Calculated properties

Mn2Co2RhPtAl2 (P-4m2) was studied in r2SCAN meta-GGA, where its minimum cobalt–aluminum bond distance d_min equals 2.54 Å, its minimum manganese–cobalt bond distance d_min equals 2.54 Å, its minimum rhodium–aluminum bond distance d_min equals 2.54 Å and its minimum manganese–platinum bond distance d_min equals 2.57 Å.
Mg₂Co₁₂P₇ (P6̄) was studied in r2SCAN meta-GGA, where its minimum cobalt–phosphorus bond distance d_min equals 2.11 Å and its minimum magnesium–phosphorus bond distance d_min equals 2.72 Å.
C₁₂H₉BBr₆MoN₄O₂ (P1̄) was studied in r2SCAN+rVV10, where its minimum molybdenum–carbon bond distance d_min equals 1.92 Å.
Within r2SCAN meta-GGA, CaYPtGa (Amm2) is found to have a minimum platinum–gallium bond distance d_min of 2.63 Å, a minimum yttrium–platinum bond distance d_min of 2.96 Å and a minimum calcium–gallium bond distance d_min of 3.03 Å.
Within r2SCAN+rVV10, BaSnOS (Pbcm) is found to have a minimum tin–oxygen bond distance d_min of 2.09 Å, a minimum tin–sulfur bond distance d_min of 2.55 Å and a minimum barium–oxygen bond distance d_min of 2.65 Å.
Within r2SCAN meta-GGA, LuBiV2O8 (I-4m2) is found to have a minimum vanadium–oxygen bond distance d_min of 1.71 Å, a minimum lutetium–oxygen bond distance d_min of 2.29 Å and a minimum bismuth–oxygen bond distance d_min of 2.34 Å.
Sc₃Zn₉Ga₂ (Immm) was studied in r2SCAN meta-GGA, where its nearest-neighbour spacing d(Zn–Zn) equals 2.41 Å, its minimum zinc–gallium bond distance d_min equals 2.51 Å and its minimum scandium–zinc bond distance d_min equals 2.91 Å.
Li₄Co₃OF₁₁ (P1) was studied in r2SCAN+U, where its minimum lithium–fluorine bond distance d_min equals 1.85 Å, its minimum cobalt–fluorine bond distance d_min equals 1.86 Å and its minimum cobalt–oxygen bond distance d_min equals 1.86 Å.
Within r2SCAN meta-GGA, Sc₂Au₈Zn (Immm) is found to have a minimum gold–zinc bond distance d_min of 2.51 Å, a nearest-neighbour spacing d(Au–Au) of 2.82 Å and a minimum scandium–gold bond distance d_min of 2.86 Å.
Cu₂Mg₃(PO₄)₃ (C2/c) was studied in r2SCAN+U, where its minimum phosphorus–oxygen bond distance d_min equals 1.53 Å, its minimum copper–oxygen bond distance d_min equals 1.90 Å and its minimum magnesium–oxygen bond distance d_min equals 2.01 Å.
V5Rh4Pd (P4/mmm) was studied in r2SCAN meta-GGA, where its minimum vanadium–rhodium bond distance d_min equals 2.63 Å and its nearest-neighbour spacing d(Pd–Pd) equals 2.72 Å.
La₃GdZr₄O₁₄ (R3̄m) was studied in r2SCAN meta-GGA, where its minimum zirconium–oxygen bond distance d_min equals 2.10 Å, its minimum gadolinium–oxygen bond distance d_min equals 2.25 Å and its minimum lanthanum–oxygen bond distance d_min equals 2.36 Å.
La₂RhIr₃ (R3̄m) was studied in r2SCAN meta-GGA, where its nearest-neighbour spacing d(Ir–Ir) equals 2.71 Å, its minimum rhodium–iridium bond distance d_min equals 2.72 Å and its minimum lanthanum–iridium bond distance d_min equals 3.18 Å.
Within r2SCAN meta-GGA, V₆Cr₅Si (Immm) is found to have a minimum vanadium–chromium bond distance d_min of 2.50 Å and a minimum vanadium–silicon bond distance d_min of 2.57 Å.
Within r2SCAN meta-GGA, VFeAs₂ (Pmc2₁) is found to have a minimum iron–arsenic bond distance d_min of 2.41 Å and a minimum vanadium–arsenic bond distance d_min of 2.49 Å.
FePd₆ (C2/m) was studied in r2SCAN meta-GGA, where its minimum iron–palladium bond distance d_min equals 2.70 Å and its nearest-neighbour spacing d(Pd–Pd) equals 2.70 Å.
Y₂MnSi₂ (C2/m) was studied in r2SCAN meta-GGA, where its nearest-neighbour spacing d(Si–Si) equals 2.44 Å, its minimum manganese–silicon bond distance d_min equals 2.48 Å and its minimum yttrium–silicon bond distance d_min equals 2.94 Å.
C₁₂H₁₄N₂O (P1̄) was studied in r2SCAN+rVV10, where its minimum hydrogen–nitrogen bond distance d_min equals 1.02 Å, its minimum carbon–hydrogen bond distance d_min equals 1.08 Å, its minimum carbon–oxygen bond distance d_min equals 1.22 Å, its minimum carbon–nitrogen bond distance d_min equals 1.31 Å and its nearest-neighbour spacing d(C–C) equals 1.39 Å.
Cs₂ThI₈ (C2/m) was studied in r2SCAN+rVV10, where its nearest-neighbour spacing d(I–I) equals 2.79 Å, its minimum thorium–iodine bond distance d_min equals 3.08 Å and its minimum cesium–iodine bond distance d_min equals 3.72 Å.
Ba₄PtSBr₂ (P2/m) was studied in r2SCAN+rVV10, where its minimum barium–platinum bond distance d_min equals 3.07 Å, its minimum barium–sulfur bond distance d_min equals 3.14 Å and its minimum barium–bromine bond distance d_min equals 3.42 Å.
YAgAuZn (F4̄3m) was studied in r2SCAN meta-GGA, where its minimum silver–zinc bond distance d_min equals 2.93 Å, its minimum yttrium–silver bond distance d_min equals 2.93 Å and its minimum yttrium–gold bond distance d_min equals 2.93 Å.
Li₄CoMnO₆ (C2) was studied in r2SCAN+U, where its minimum cobalt–oxygen bond distance d_min equals 1.85 Å, its minimum manganese–oxygen bond distance d_min equals 1.88 Å and its minimum lithium–oxygen bond distance d_min equals 2.00 Å.
Within r2SCAN meta-GGA, Mg₃NiAl₃Si₂ (P6̄2m) is found to have a minimum nickel–aluminum bond distance d_min of 2.51 Å, a minimum aluminum–silicon bond distance d_min of 2.58 Å and a minimum magnesium–nickel bond distance d_min of 2.64 Å.
Sc10Sb3As3 (P-62m) was studied in r2SCAN meta-GGA, where its minimum scandium–arsenic bond distance d_min equals 2.75 Å, its minimum scandium–antimony bond distance d_min equals 2.80 Å and its nearest-neighbour spacing d(Sc–Sc) equals 2.81 Å.
Within r2SCAN meta-GGA, ScMn₂Pd₅ (I4/mmm) is found to have a minimum manganese–palladium bond distance d_min of 2.68 Å, a nearest-neighbour spacing d(Pd–Pd) of 2.83 Å and a minimum scandium–palladium bond distance d_min of 2.83 Å.
Ca4Pd3Si (Pmm2) was studied in r2SCAN meta-GGA, where its minimum palladium–silicon bond distance d_min equals 2.40 Å, its nearest-neighbour spacing d(Pd–Pd) equals 2.72 Å and its minimum calcium–palladium bond distance d_min equals 2.97 Å.
Ba₂Ga₇Al (P4̄m2) was studied in r2SCAN meta-GGA, where its nearest-neighbour spacing d(Ga–Ga) equals 2.61 Å, its minimum gallium–aluminum bond distance d_min equals 2.68 Å and its minimum barium–gallium bond distance d_min equals 3.46 Å.
Within r2SCAN meta-GGA, Sc₂SnC (P6₃/mmc) is found to have a minimum scandium–carbon bond distance d_min of 2.29 Å and a minimum scandium–tin bond distance d_min of 3.16 Å.
Within r2SCAN+rVV10, Na2PtI6 (R-3) is found to have a minimum platinum–iodine bond distance d_min of 2.70 Å and a minimum sodium–iodine bond distance d_min of 3.16 Å.
Within r2SCAN meta-GGA, Y₃ZnAl₂ (P4/mmm) is found to have a minimum yttrium–zinc bond distance d_min of 3.07 Å and a minimum yttrium–aluminum bond distance d_min of 3.12 Å.
Hf2Rh2SbAs (Pm) was studied in r2SCAN meta-GGA, where its minimum hafnium–rhodium bond distance d_min equals 2.59 Å, its minimum rhodium–arsenic bond distance d_min equals 2.61 Å and its minimum rhodium–antimony bond distance d_min equals 2.67 Å.
Within r2SCAN meta-GGA, Rh₂IrGe₄ (C2/m) is found to have a minimum rhodium–germanium bond distance d_min of 2.37 Å and a minimum iridium–germanium bond distance d_min of 2.47 Å.